DFT results

## amorphous Ga-Zn oxide (Ga:Zn = 2:1), O atom (bonded to 1 Ga and 2 Zn; 3.64 Å from the defect) at interstitial H (charge -1; as a hydroxyl; nearest metals Ga at 2.4 Å, Ga at 2.4 Å, Ga at 2.7 Å, Zn at 2.8 Å and Ga at 3.1 Å)
r2SCAN results
remark: not checked against measurements; a learned potential made the glass; metals trap two of the electrons; includes a lasting rearrangement of the glass; without the cell's charged background, about 0.2 eV higher per unit of positive charge; with the core hole its sign may differ
initial-state O 1s core-level binding energy shift relative to the O average in the defect-free film: -0.37 eV
O 1s binding energy shift in the initial-state approximation, relative to the same atom without the defect: -0.13 eV

## a-InGaZnO (In:Ga:Zn = 1:4:1), O atom (bonded to 1 In and 2 Ga; 3.74 Å from the defect) at an O vacancy (charge +2; the missing O was bonded to 3 Ga; nearest metals Ga at 2.4 Å, Ga at 2.7 Å, Ga at 2.9 Å, Ga at 3.3 Å and Ga at 3.5 Å)
r2SCAN results
remark: not checked against measurements; a learned potential made the glass; without the cell's charged background, about 0.2 eV higher per unit of positive charge; with the core hole its sign may differ
initial-state O 1s core-level binding energy shift relative to the O average in the defect-free film: 0.53 eV
O 1s binding energy shift in the initial-state approximation, relative to the same atom without the defect: 0.05 eV

## a-InGaZnO (In:Ga:Zn = 3:2:1), O atom (bonded to 1 In, 1 Ga and 1 Zn; 3.67 Å from the defect) at interstitial H (charge -1; as H on metal; nearest metals Ga at 1.5 Å, In at 2.3 Å, Ga at 3.4 Å, Ga at 3.7 Å and Zn at 3.8 Å)
r2SCAN results
remark: not checked against measurements; a learned potential made the glass; usually not the lowest form at this charge; includes a lasting rearrangement of the glass; without the cell's charged background, about 0.2 eV higher per unit of positive charge; with the core hole its sign may differ
initial-state O 1s core-level binding energy shift relative to the O average in the defect-free film: 0.44 eV
O 1s binding energy shift in the initial-state approximation, relative to the same atom without the defect: -0.04 eV

## a-InGaO (In:Ga = 1:5), O atom (bonded to 1 In and 2 Ga; 3.44 Å from the defect) at an O vacancy holding one H (charge -1; as H on metal; the missing O was bonded to 1 In and 2 Ga; nearest metals Ga at 1.6 Å, Ga at 2.0 Å, In at 2.2 Å, Ga at 3.3 Å and Ga at 3.3 Å)
r2SCAN results
remark: not checked against measurements; a learned potential made the glass; metals trap two of the electrons, and in HSE06 such forms are almost never as stable as charge +1; without the cell's charged background, about 0.2 eV higher per unit of positive charge; with the core hole its sign may differ
initial-state O 1s core-level binding energy shift relative to the O average in the defect-free film: -0.04 eV
O 1s binding energy shift in the initial-state approximation, relative to the same atom without the defect: -0.24 eV

## a-InGaO (In:Ga = 2:1), O atom (bonded to 3 In and 1 Ga; 2.80 Å from the defect) at an O vacancy (charge +2; the missing O was bonded to 2 In and 1 Ga; nearest metals In at 2.0 Å, In at 2.1 Å, Ga at 2.4 Å, In at 2.9 Å and Ga at 3.4 Å)
r2SCAN results
remark: not checked against measurements; a learned potential made the glass; includes a lasting rearrangement of the glass; without the cell's charged background, about 0.2 eV higher per unit of positive charge; with the core hole its sign may differ
initial-state O 1s core-level binding energy shift relative to the O average in the defect-free film: 0.28 eV
O 1s binding energy shift in the initial-state approximation, relative to the same atom without the defect: -0.14 eV